Calculated properties

At the PBEsol on rescaled r2SCAN geometries level, cleavage along a (111) plane doped with Pt at Cu sites in Cu (copper) (Fm-3m) (Pt coverage 4.52 atoms nm⁻² or 1 per 4 primitive 1×1 cells, no net cell charge, cleavage through a 2.06 Å interlayer gap) (remark: not checked against measurements) shows a relaxed W_sep (total for the two surfaces) of 3.24 J m-2.
At the PBEsol level, decohesion between adjacent (10-10) planes in Co (cobalt) (P63/mmc) (cut across the 1.42 Å interlayer gap) (remark: not checked against measurements) shows an ideal work of separation to form two surfaces relaxed with (1×1) periodicity of 5.41 J m-2, an ideal work of separation W_sep to create two unrelaxed surfaces of 5.48 J m-2, a peak tensile stress in unrelaxed cleavage of 37.5 GPa, an opening δ at σ_max of 0.52 angstrom and a rigid decohesion energy per bond crossing the cleavage plane of 0.56 eV.
At the r2SCAN level, cleavage along a (111) plane doped with P at Al sites in Al (aluminum) (Fm-3m) (P coverage 3.63 atoms nm⁻² or 1 per 4 primitive 1×1 cells, no net cell charge, cleavage through a 2.30 Å interlayer gap) (remark: not checked against measurements) shows a relaxed W_sep (total for the two surfaces) of 1.364 J m-2.